Simulation summary

Crystal, Case, Theory, Remark, "EB(Si 2p, with defect) − EB(Si 2p, same atom without defect) [eV]"
SiO2 on (001) silicon (model 2), Si atom (bonded to 3 O at 1.61 to 1.65 Å and 1 Si at 2.56 Å; 1.3 Å from the defect's centre; 1.5 Å into the amorphous SiO2 from the interface) at an O vacancy (charge 0; 0.2 Å into the amorphous SiO2 from the interface) in a stack, r2SCAN ΔSCF on HSE06 geometries, atoms' shifts narrowly missed their lab check; one small model of the interface; the frozen core made Si's shifts 12% too large in test molecules, -0.91